Simulation summary

At the PBEsol level, Sn substituting for Bi in half-Heusler MgCuBi (F-43m) (1 in 8) shows a lattice constant a of 6.310 Å, a mean distance from the doped site to its 4 nearest neighbours of 2.668 Å and a change in volume per atom of -1.190 %.